Calculated properties

formula, system, functional, remark, ¹⁷⁷Hf isotropic hyperfine parameter a_iso [MHz], axial part (A∥ − A_iso)/2 of the ¹⁷⁷Hf hyperfine tensor [MHz]
baddeleyite-type HfO2, "Sn on the Hf site (SnHf), charge -1, spin 1/2, about C1 symmetry, nucleus: Hf with 7 O at 2.06 to 2.23 Å, 4.0 Å from the atom with the most spin, mean of 2 alike", PBEsol on HSE06 geometries, this charge is never the stable one; the isotropic part lacks core polarization, 7.02, 0.81